Calculated properties

Within hybrid DFT (HSE06), the point defect Fe_i in anatase (TiO2) (remark: this charge state isn't settled) is found to have a shortest Fe–O separation, defect charge +6 of 1.71 Å, a shortest Fe–O separation, defect charge +4 of 1.78 Å, a shortest Fe–O separation, defect charge +3 of 1.91 Å and a shortest Fe–O separation, defect charge +2 of 1.98 Å. The point defect Fe_W in tungsten oxide WO3 (space group P21/c) was studied in DFT (r2SCAN) (remark: this charge state isn't settled), where its shortest Fe–O separation, defect charge +2 equals 1.67 Å, its distance of the Fe atom from the lattice site, charge +2 equals 0.64 Å, its shortest Fe–O separation, defect charge -1 equals 1.67 Å, its distance of the Fe atom from the lattice site, charge -1 equals 0.10 Å, its shortest Fe–O separation, defect charge -3 equals 1.85 Å and its distance of the Fe atom from the lattice site, charge -3 equals 0.04 Å. Within hybrid DFT (HSE06), the point defect Fe_Ga in beta-Ga2O3 (at the 4i position with 6 O nearest neighbours at 2.00 Å on average) is found to have a shortest Fe–O separation, defect charge -1 of 2.00 Å and a distance of the Fe atom from the lattice site, charge -1 of 0.02 Å. Within hybrid DFT (HSE06), the point defect Fe_i in B-Ta2O5 is found to have a shortest Fe–O separation, defect charge +6 of 1.79 Å, a shortest Fe–O separation, defect charge +3 of 1.91 Å, a shortest Fe–O separation, defect charge +2 of 1.95 Å, a shortest Fe–O separation, defect charge +1 of 1.99 Å and a shortest Fe–O separation, defect charge 0 of 1.98 Å. The point defect Fe_Sn in tetragonal rutile SnO2 was studied in hybrid DFT (HSE06) (remark: this charge state isn't settled), where its shortest Fe–O separation, defect charge +2 equals 1.81 Å, its distance of the Fe atom from the lattice site, charge +2 equals 0.15 Å, its shortest Fe–O separation, defect charge +1 equals 1.89 Å, its distance of the Fe atom from the lattice site, charge +1 equals 0.00 Å, its shortest Fe–O separation, defect charge 0 equals 1.88 Å and its distance of the Fe atom from the lattice site, charge 0 equals 0.00 Å. Within hybrid DFT (HSE06), the point defect Fe_Ga in zinc indium gallium oxide ZnInGaO4 (space group R3m) is found to have a shortest Fe–O separation, defect charge +1 of 1.84 Å, a distance of the Fe atom from the lattice site, charge +1 of 0.00 Å, a shortest Fe–O separation, defect charge 0 of 1.93 Å and a distance of the Fe atom from the lattice site, charge 0 of 0.00 Å.